{"formula": "amorphous ternary oxide containing indium and zinc in a mole ratio of 1 to 5", "case": "Zn atom (bonded to 3 O; to 4 O without the defect; 2.33 Å from the defect) at an O vacancy (charge 0; the missing O was bonded to 1 In and 3 Zn; nearest metals Zn at 1.6 Å, Zn at 2.1 Å, Zn at 2.3 Å, In at 2.6 Å and Zn at 3.3 Å)", "xc": "LAK on r2SCAN geometries", "remark": "such values missed their lab check; a learned potential made the glass", "C_Q(⁶⁷Zn) [MHz]": 53.0}
{"formula": "amorphous ternary oxide containing indium and zinc in a mole ratio of 1 to 2", "case": "Zn atom (bonded to 5 O; to 4 O without the defect; 4.00 Å from the defect) at interstitial H (charge -1; as a hydroxyl; nearest metals Zn at 2.3 Å, Zn at 2.5 Å, In at 2.6 Å, In at 2.6 Å and In at 2.8 Å)", "xc": "HSE06 on r2SCAN geometries", "remark": "such values missed their lab check; a learned potential made the glass; it may ionize in a larger cell; metals trap two of the electrons, and in HSE06 such forms are almost never as stable as charge +1; includes a lasting rearrangement of the glass", "C_Q(⁶⁷Zn) [MHz]": -14.8}
{"formula": "amorphous Ga-Zn oxide (Ga:Zn = 1:5)", "case": "Zn atom (bonded to 4 O at 1.96 to 2.01 Å), defect-free, quenched sample 3", "xc": "LAK on r2SCAN geometries", "remark": "such values missed their lab check; a learned potential made the glass; the sign means little, as η is near 1", "C_Q(⁶⁷Zn) [MHz]": 7.8}